DFT results

| formula | space group | case | method | remark | result | experimental value |
|---|---|---|---|---|---|---|
| CMoNNb | No. 160 | under 12 GPa | MS2 | - | density of states within about 0.2 eV of the Fermi level 0.374 states/eV per atom; mean Fermi velocity 5.412 10⁵ m/s | - |
| InSb | P4/mmm | at 1.5 GPa | GGA-PBEsol | - | density of states within about 0.2 eV of the Fermi level 0.519 states/eV per atom; mean Fermi velocity 11.04 10⁵ m/s | - |
| Ga3InTe4 | No. 156 | (0001) plane strained biaxially by +3% | PBE+D3(BJ) | doubtful | density of states within about 0.2 eV of the Fermi level 0.025 states/eV per atom | - |
| CoNiRu | No. 11 | +1.5% biaxial strain in (100), no Poisson relaxation | vdW-DF2 | - | density of states within about 0.2 eV of the Fermi level 1.448 states/eV per atom; spin polarisation near the Fermi level -16.12 %; largest spin moment on one atom 1.230 μB | - |
| AgGaSe2 (silver gallium selenide) | No. 156 | - | GGA-PBEsol | - | density of states within about 0.2 eV of the Fermi level 0.224 states/eV per atom | - |
| Cu (copper) | - | - | r²SCAN | - | density of states within about 0.2 eV of the Fermi level 0.283 states/eV per atom; mean Fermi velocity 11.52 10⁵ m/s; shear modulus (Hill average) 57.63 GPa; Young's modulus (Hill average) 154.8 GPa; Poisson's ratio (Hill average) 0.343; longitudinal speed of sound in a polycrystal 5.119 km/s | shear modulus = 48 GPa (fcc), Young's modulus = 130 GPa (soft), Poisson's ratio = 0.35 (annealed), longitudinal speed of sound = 5.01 km/s (approximate) |
| Nb3CN2 | Amm2 | - | r²SCAN | - | density of states within about 0.2 eV of the Fermi level 0.235 states/eV per atom | - |
| FeMnW2 | No. 123 | - | WC | - | density of states within about 0.2 eV of the Fermi level 1.133 states/eV per atom; spin polarisation near the Fermi level 45.38 %; largest spin moment on one atom 1.761 μB | - |
| Heusler Ag2InTm | - | - | GGA-PBE | - | density of states within about 0.2 eV of the Fermi level 3.302 states/eV per atom; mean Fermi velocity 1.012 10⁵ m/s; spin polarisation near the Fermi level -86.73 %; largest spin moment on one atom 1.356 μB | - |
| In2O2Te | No. 139 | at the lattice parameters of Bi2O2Te | GGA-PBE | - | density of states within about 0.2 eV of the Fermi level 0.466 states/eV per atom | - |
| B4CdGe | No. 47 | - | r²SCAN | - | density of states within about 0.2 eV of the Fermi level 0.211 states/eV per atom | - |
| Co2Cu4PdPt | No. 99 | - | DFT-LDA | - | density of states within about 0.2 eV of the Fermi level 0.794 states/eV per atom; spin polarisation near the Fermi level -52.31 %; largest spin moment on one atom 1.707 μB | - |
| Ni6SbSe2 | No. 107 | at the lattice parameters of Ni6SbTe2 | r²SCAN | - | density of states within about 0.2 eV of the Fermi level 0.796 states/eV per atom | - |
| Cu6InSn | No. 123 | (001) plane strained biaxially by -1% | GGA-PBE | - | density of states within about 0.2 eV of the Fermi level 0.299 states/eV per atom; mean in-plane stress, positive in tension -1.527 GPa | - |
| O4TiW | No. 65 | - | r²SCAN+rVV10 | - | density of states within about 0.2 eV of the Fermi level 0.612 states/eV per atom | - |
| C3Hf2Zr | No. 139 | - | rSCAN | - | density of states within about 0.2 eV of the Fermi level 0.120 states/eV per atom | - |
| AgInBi2 | P-6m2 | on the lattice of AgInSn2 | DFT-LDA | doubtful | density of states within about 0.2 eV of the Fermi level 0.529 states/eV per atom | - |
| AgIn | No. 156 | - | GGA-PBEsol | doubtful | density of states within about 0.2 eV of the Fermi level 0.309 states/eV per atom | - |
| MnAs (manganese arsenide) | No. 194 | P63/mmc starting geometry | DFT-LDA | - | density of states within about 0.2 eV of the Fermi level 0.918 states/eV per atom; mean Fermi velocity 3.176 10⁵ m/s; spin polarisation near the Fermi level -30.76 %; largest spin moment on one atom 1.952 μB; energy relative to the Pnma structure 117.4 meV/atom | ordered moment = 3.4 μB (NiAs type, for Mn) |
| rock-salt ZrN | Fm-3m | - | GGA-PBE | - | density of states within about 0.2 eV of the Fermi level 0.338 states/eV per atom; mean Fermi velocity 10.13 10⁵ m/s | - |
| Co7W | No. 123 | - | WC | - | density of states within about 0.2 eV of the Fermi level 0.962 states/eV per atom; spin polarisation near the Fermi level -53.55 %; largest spin moment on one atom 1.851 μB | - |
| MnNiP | P-62m | +2.4% biaxial strain in the (10-10) plane | rSCAN | - | density of states within about 0.2 eV of the Fermi level 0.604 states/eV per atom; spin polarisation near the Fermi level -14.97 %; largest spin moment on one atom 3.165 μB | - |
| AgGa3La | No. 119 | - | PBE+D3 | - | density of states within about 0.2 eV of the Fermi level 0.255 states/eV per atom | - |
| Fe2Nb3V3 | No. 160 | - | vdW-DF-cx | - | density of states within about 0.2 eV of the Fermi level 0.807 states/eV per atom | - |
| AuIn | No. 166 | - | GGA-PBE | doubtful: it relaxed to a cell whose proportions differ from the given one's by over 8% | density of states within about 0.2 eV of the Fermi level 0.342 states/eV per atom | - |
| A15 Mo3Ga | Pm-3n | - | GGA-PBE | - | density of states within about 0.2 eV of the Fermi level 0.461 states/eV per atom | - |
| Li2CdPb | Fm-3m | - | r²SCAN | - | density of states within about 0.2 eV of the Fermi level 0.320 states/eV per atom; mean Fermi velocity 10.46 10⁵ m/s | - |
| NbAs | Fm-3m | - | DFT-LDA | - | density of states within about 0.2 eV of the Fermi level 0.852 states/eV per atom | - |
| MoO5W | No. 107 | under 5 GPa | optB88-vdW | - | density of states within about 0.2 eV of the Fermi level 0.404 states/eV per atom | - |
| PtSi2Zr | No. 31 | (010) plane strained biaxially by +2.4% | DFT-LDA | - | density of states within about 0.2 eV of the Fermi level 0.339 states/eV per atom | - |
| Fe3Pt2Mn | P4/mmm | - | GGA-PBEsol | doubtful | density of states within about 0.2 eV of the Fermi level 0.830 states/eV per atom; spin polarisation near the Fermi level 23.30 % | - |
| AlGaLa2S6 | No. 123 | - | AM05 | doubtful | density of states within about 0.2 eV of the Fermi level 0.157 states/eV per atom | - |